First-principles data

formula  symmetry  case  functional  remark  isotropic part of the manganese-55 hyperfine interaction [MHz]  axial hyperfine constant b(⁵⁵Mn) (A∥ = A$_{iso}$ + 2b) [MHz]
hexagonal GaN  -  arsenic on the nitrogen site complexed with manganese on the gallium site, charge +2, spin 1, about C3v symmetry, nucleus: Mn with 3 N at 1.80 to 1.81 Å and 1 As at 2.23 Å, part of the defect and with the most spin  HSE  transition-metal guests' couplings missed their lab check; the orbital term is left out, and may be large  -47.3  44.6
α-Ge  -  manganese interstitial defect, at the measured lattice, charge +2, spin 5/2, about Td symmetry, nucleus: Mn with 10 Ge at 2.57 to 2.88 Å, part of the defect and with the most spin  HSE  transition-metal guests' couplings missed their lab check; the orbital term is left out, and may be large  -89.0  0.00
HfSiO$_4$  #141  manganese on the hafnium site, charge 0, spin 3/2, about C2v symmetry, nucleus: Mn with 6 O at 1.91 to 2.11 Å, part of the defect and with the most spin  HSE  transition-metal guests' couplings missed their lab check; the orbital term is left out, and may be large  -141  5.79
wurtzite AlN  #186  manganese on the aluminum site, charge 0, spin 2, about C3v symmetry, nucleus: Mn with 4 N at 1.91 to 1.99 Å, part of the defect and with the most spin  PBEsol on HSE06 geometries  transition-metal guests' couplings missed their lab check; the orbital term is left out, and may be large  -88.3  -29.4